Relaxed structures from a DFT study of Zn2SnO4 (P4122) with Al on 12.5% of the Zn sites (3.1×10²¹ cm⁻³); periodic array of neutral dopants, site beside 6 O, at the undoped r2SCAN lattice

They can include metastable forms, forms that only their symmetry keeps from distorting, and reference structures, such as a clean host or a free molecule. Many lattices were held, and may come from another functional.

A doped cell (1 Al, 16 O, 4 Sn and 7 Zn atoms), relaxed in r2SCAN on the undoped crystal's lattice:
28
Lattice="6.133 0 0 0 6.133 0 0 0 8.6148" pbc="T T T"
O 4.712 0.155 0.018
Al 0 1.442 0
Sn 3.066 1.411 0
O 4.678 2.85 0.057
Zn 1.519 4.582 1.075
O 6.111 1.563 1.918
O 3.222 1.561 2.058
Zn 4.757 0.002 2.168
Sn 4.701 3.067 2.166
O 3.205 4.568 2.19
O 6.064 4.576 2.217
Zn 1.555 1.554 3.196
O 4.568 3.191 4.235
O 4.582 6.096 4.249
Sn 3.066 4.715 4.307
Zn 0 4.756 4.307
O 1.565 3.191 4.38
O 1.551 6.096 4.366
Zn 4.578 1.554 5.419
Zn 1.375 0.002 6.447
Sn 1.432 3.067 6.449
O 0.069 4.576 6.398
O 2.928 4.568 6.424
O 2.911 1.561 6.557
O 0.022 1.563 6.697
Zn 4.614 4.582 7.54
O 1.421 0.155 8.597
O 1.455 2.85 8.558
